{"compound": "Hf4TiS10", "space_group": "P-3m1", "system": "Sb substituting for Ti, 1 in 4", "method": "r2SCAN+D3(BJ)-ATM", "substitution energy [eV]": 3.69}
{"compound": "SnS2 (tin sulfide)", "space_group": "I-42d", "system": "point defect Bi_{Sn}, 1 of 10 replaced", "method": "PET-OMat-S (machine-learned potential)", "substitution energy [eV]": 1.54}
{"compound": "Sr2NbO4 (strontium niobium oxide)", "space_group": "I4/mmm", "system": "(100) surface, 10.0 Å thin film", "method": "LDA", "work function [eV]": 2.29}
{"compound": "TaNiB (tantalum nickel boride)", "space_group": "Cmcm", "system": "(001) surface, 4.6 Å thin film", "method": "SG4", "remark": "doubtful", "density of states within about 0.2 eV of the Fermi level [states/eV per atom]": 0.867}
{"compound": "intermetallic FeCu2Al4", "space_group": "I4/mmm", "method": "r2SCAN+rVV10", "remark": "doubtful: it includes the strain energy of another functional's geometry", "formation energy [eV/atom]": -0.17}
{"compound": "Mg2CoZn3", "space_group": "R-3m", "system": "neutral Co-on-Zn antisite, 24-atom cell", "method": "r2SCAN", "density of states within about 0.4 eV of the Fermi level [states/eV per atom]": 0.528, "spin polarisation near the Fermi level [%]": -26.90, "net spin moment of the cell [μB]": 5.148, "largest spin moment on one atom [μB]": 1.535}
{"compound": "YRh5SnP2", "space_group": "P4/mmm", "system": "Si substituting for Sn, 1 in 4", "method": "PBEsol", "substitution energy [eV]": 0.25}
{"compound": "Ti4SnPN2", "space_group": "P-6m2", "method": "HSE06", "calculated band gap [eV]": 0.00}
{"compound": "Y5Pd4In", "space_group": "P4/mmm", "system": "(110) surface, 9.9 Å film", "method": "N12", "remark": "doubtful: it includes the strain energy of another functional's geometry", "surface energy [J/m2]": 1.16}
{"compound": "AgAu3Sb (silver gold antimonide)", "space_group": "C2/c", "method": "PET-OMat-S (machine-learned potential)", "formation energy [eV/atom]": 0.00}
{"compound": "intermetallic MnAuZn6", "space_group": "P4/mmm", "method": "r2SCAN", "remark": "doubtful", "spin polarisation near the Fermi level [%]": -28.18}
{"compound": "TaSn2S2Se4", "space_group": "C2/m", "system": "sheet, 1L", "method": "LDA", "work function [eV]": 5.52}
{"compound": "intermetallic GdIr2", "space_group": "Fd-3m", "method": "PBEsol", "lattice constant a [Å]": 7.513, "lab value": "a = 7.55 Å (C15 Cu2Mg type)"}
{"compound": "Sc6SbAs3S2", "space_group": "P-1", "system": "neutral point defect V_{As} (site 1 of 2), 36-atom simulation cell, with respect to the elemental phases", "method": "rev-vdW-DF2", "remark": "doubtful: it includes the strain energy of another functional's geometry", "formation energy [eV]": 3.49}
{"compound": "WSSe", "space_group": "Pmma", "system": "neutral point defect V_{W} (next to 4 S and 2 Se), 24-atom simulation cell, with respect to the elemental phases", "method": "rev-vdW-DF2", "remark": "doubtful: it includes the strain energy of another functional's geometry", "formation energy [eV]": 5.50}
{"compound": "Li2SrSiO4", "space_group": "I-42m", "system": "neutral point defect O_{i}, 32 atoms/cell", "method": "PBEsol", "calculated widest gap near the Fermi level [eV]": 4.450, "calculated gap between filled and empty levels [eV]": 4.450}
{"compound": "intermetallic TaNb3W4", "space_group": "Pmmm", "method": "r2SCAN", "density of states within about 0.4 eV of the Fermi level [states/eV per atom]": 0.721}
{"compound": "L12 AlCu3", "space_group": "Pm-3m", "method": "WC", "density of states within about 0.4 eV of the Fermi level [states/eV per atom]": 0.298}
{"compound": "intermetallic LaIrAl3", "system": "(100) film, ≈9 Å thick, Al → Ge substitution at the outermost Al sites", "method": "rMS-RPBEl", "remark": "doubtful", "density of states within about 0.2 eV of the Fermi level [states/eV per atom]": 0.626}
{"compound": "Cu2SiSe3", "space_group": "Imm2", "method": "HSE06", "remark": "doubtful", "calculated smallest direct gap [eV]": 0.564}
{"compound": "intermetallic Y2Ir3PdGa4", "space_group": "P-4m2", "system": "neutral point defect Pd_{Ir} (4-fold site), 30 atoms/cell", "method": "LDA", "density of states within about 0.4 eV of the Fermi level [states/eV per atom]": 0.582}
{"compound": "In2SSe2", "system": "point defect Te_{Se} (site 1 of 2) in a sheet, 1 of 8 replaced", "method": "PBEsol", "electron affinity [eV]": 4.55}
{"compound": "intermetallic MnIr2Ni6", "space_group": "P-1", "system": "(001) surface, 5.4 Å thin film", "method": "PBEsol", "remark": "not the ground state", "work function [eV]": 4.63}
{"compound": "CaPtH4 (calcium platinum hydride)", "space_group": "Immm", "system": "(001) surface, 10.2 Å thin film", "method": "TM", "ionization energy [eV]": 6.11}